First-principles data

* galena (PbS), (0 0 1) face, 11.8-Å-thick slab: DFT (PBEsol) electron affinity χ 3.32 eV; vs expt.: PbS (Fm-3m): electron affinity 4.6 eV (300 K)
* Ti4S4TeSe3 (P3m1): DFT-LDA density of electronic states g(E) within roughly 0.4 eV on either side of the Fermi level 0.337 states/eV per atom
* rutile VO2: RPBE net magnetization 0.33 μ_B/atom
* Mg2BiSb3O12 (Cmm2), neutral Mg vacancy (site 1 of 2), 36-atom cell: HSE06 hybrid DFT (remark: doubtful) computed largest energy gap near the Fermi level 1.400 eV
* rock-salt CaO (Fm-3m), (001) surface, 7.2 Å film: HSE06@PBE VBM depth below vacuum 5.31 eV
* In2SbBi (R3m), neutral missing bismuth atom, biaxially strained by +0.8% in the (0001) plane ({111} in cubic notation), cell of 28 atoms: DFT (PBEsol) mean outward displacement of first-shell atoms from the defect site -0.354 Å, maximum host-atom displacement Δr_max 0.685 Å
* Sn2ZnNi (P-3m1), with -2% equibiaxial strain applied parallel to (0001): DFT (PBEsol) density of electronic states g(E) within roughly 0.4 eV on either side of the Fermi level 0.394 states/eV per atom
* PbSeO3 (0 0 1) (P2_1/m), 19.2-Å-thick slab: HSE06@PBE (remark: doubtful: the cells may differ in a second way, such as a distortion that only some of them made, so their differences needn't come from the stated change) electron affinity χ 2.33 eV
* WS2, neutral W vacancy in a sheet, 36-atom cell: DFT (PBE) thickness excluding van der Waals radii 3.155 Å, mean outward displacement of first-shell atoms from the defect site 0.062 Å, maximum host-atom displacement Δr_max 0.077 Å
* WCoP (0 1 0) (Pnma), 3.8-Å-thick slab: DFT (PBE) density of electronic states g(E) within roughly 0.2 eV on either side of the Fermi level 1.040 states/eV per atom
* NbTa2P3 (10-10) (P-62m), 19.7-Å-thick slab: r2SCAN meta-GGA nearest-neighbor distance averaged over all atoms 2.512 Å, vertical distance between the film's topmost and bottommost nuclei 18.49 Å, separation of the closest pair of atoms 2.447 Å
* ordered TiSi0.5Ge0.5 (1 0 0) (Pmn2_1), 9.2-Å-thick slab: rSCAN workfunction 4.00 eV
* ordered Sn0.5Ge0.5Se2 (P-3m1), neutral antisite tin on the selenium sublattice (next to 3 Sn), simulation box of 24 atoms: DFT-LDA density of electronic states g(E) within roughly 0.4 eV on either side of the Fermi level 0.373 states/eV per atom
* ZnGeO3 (C2/m): MACE-MPA-0 (machine-learned potential) formation enthalpy -1.67 eV/atom
* NiAs-type SnPt: r2SCAN meta-GGA density of electronic states g(E) within roughly 0.2 eV on either side of the Fermi level 0.340 states/eV per atom, average Fermi velocity 10.38 10⁵ m/s
* InGaS2 (Pmn21), (100) surface, 7.6 Å film: LAK electron affinity χ 4.35 eV